Within r²SCAN, Ge$_3$InO (Cmcm, no. 63) is found to have a density of 6.176 g/cm³, a mean distance to the nearest neighbour of 2.415 Å, a lattice constant a of 2.864 Å, a lattice constant b of 11.94 Å, a lattice constant c of 10.97 Å and a mean distance from the Ge site to its 2 nearest neighbours of 2.362 Å.
Pd2CuAl4 (R-3m) was studied in r²SCAN, where its density equals 6.055 g/cm³, its mean distance to the nearest neighbour equals 2.542 Å, its lattice constant a equals 4.219 Å, its lattice constant c equals 20.51 Å and its mean distance from the Pd site to its 11 nearest neighbours equals 2.683 Å.